Calculations on Ta5C3As2 (R-3m, #166) (lattice fixed to that of Ta5C3P2) with r²SCAN yield a mean distance to the nearest neighbour of 2.272 Å and a mean distance from the As site to its 6 nearest neighbours of 2.600 Å.